Computed values

GGA-PBE predicts that CrAlB3 [Cm] (-3% biaxial (001) strain at constant perpendicular cell length) has an energy relative to the unstrained cell of 28.92 meV/atom and a mean in-plane stress, positive in tension of -18.03 GPa.
PET-OMat-S (machine-learned potential) gives fluorite-type PtSn2 [Fm-3m] (-1.6% biaxial strain in the (001) plane) an energy relative to the unstrained cell of 3.065 meV/atom and a mean in-plane stress, positive in tension of -1.436 GPa.
MACE-MPA-0+D3(BJ) (machine-learned potential) gives LaGaO3 [Imma] (+1.5% uniaxial strain along [001]) an energy relative to the unstrained cell of 2.157 meV/atom and a uniaxial stress, positive in tension of 3.892 GPa.
MACE-MPA-0 (machine-learned potential) gives B2 ruthenium monoaluminide [Pm-3m] (ε_biax = +1.2% in the (001) plane) an energy relative to the unstrained cell of 4.780 meV/atom and a mean in-plane stress, positive in tension of 4.600 GPa.
GGA-PBEsol gives ordered Ge1.5Si1.5N4 [C2] (-3% [001] uniaxial strain, lateral dimensions fixed) an energy relative to the unstrained cell of 9.971 meV/atom and a uniaxial stress, positive in tension of -10.03 GPa.
PET-MAD-S 1.6 (machine-learned potential) gives TiRuIrAl [P4mm] (-1.5% axial strain in the [001] direction) an energy relative to the unstrained cell of 3.326 meV/atom and a uniaxial stress, positive in tension of -5.377 GPa.
GGA-PBE gives a sheet of HfZrS2Se2 (-2% biaxial strain in its plane) an energy relative to the unstrained cell of 9.183 meV/atom and a mean in-plane stress, positive in tension of -1.915 N/m.
MEAM (force field) gives MnFeCoNi [Pmm2] (+0.8% axial strain in the [100] direction) an energy relative to the unstrained cell of 0.396 meV/atom and a uniaxial stress, positive in tension of 1.366 GPa.
GGA-PBEsol gives Hf2ZrTiO8 [I-4] (ε_biax = -2.4% in the (100) plane) (remark: doubtful) an energy relative to the unstrained cell of 15.92 meV/atom.
PET-OMAD-S (machine-learned potential) gives CdAgPO4 [Cmcm] (-1.5% biaxial (001) strain at constant perpendicular cell length) an energy relative to the unstrained cell of 4.460 meV/atom and a mean in-plane stress, positive in tension of -3.980 GPa.
CHGNet 0.3.0 (machine-learned potential) predicts that YFeCu [Imma] (ε_biax = +1% in the (001) plane) has an energy relative to the unstrained cell of 1.021 meV/atom and a mean in-plane stress, positive in tension of 1.044 GPa.
MACE-MPA-0+D3(BJ) (machine-learned potential) predicts that ordered Sn0.5Si0.5O2 [C2] (ε_biax = +2.4% in the (010) plane) has an energy relative to the unstrained cell of 4.796 meV/atom and a mean in-plane stress, positive in tension of 1.838 GPa.
rev-vdW-DF2 gives ordered GeS0.25Te0.75 [Pm] (ε_biax = +4.5% in the (010) plane) (remark: doubtful) an energy relative to the unstrained cell of 17.18 meV/atom.
r²SCAN predicts that CdZnSn4O10 [Amm2] (ε_biax = -2% in the (010) plane) has an energy relative to the unstrained cell of 9.184 meV/atom and a mean in-plane stress, positive in tension of -5.270 GPa.
MACE-MPA-0 (machine-learned potential) gives Hf4ZrC2N3 [Imm2] (+1% biaxial (001) strain at constant perpendicular cell length) an energy relative to the unstrained cell of 4.970 meV/atom and a mean in-plane stress, positive in tension of 6.434 GPa.
SevenNet-l3i5 (machine-learned potential) gives L12 Ni3Fe [Pm-3m] (+0.8% biaxial strain in the (110) plane) an energy relative to the unstrained cell of 1.589 meV/atom and a mean in-plane stress, positive in tension of 2.862 GPa.